- Sc2O2IBr (C2/m): vdW-DF2 (remark: doubtful: the cell and its end members may not have kept one structure) alloy formation enthalpy from the C2/m parent compounds ScOI and ScOBr 10.81 meV atom⁻¹